ωB97X-D3(BJ) predicts that the gas-phase addition reaction of CrO2Cl2 with CH3OH giving Cr(OHCH2O)(OH)Cl2 has a Hirshfeld charge on the Cr in the product of 0.61 e and a Hirshfeld charge on the C in the product of 0.09 e.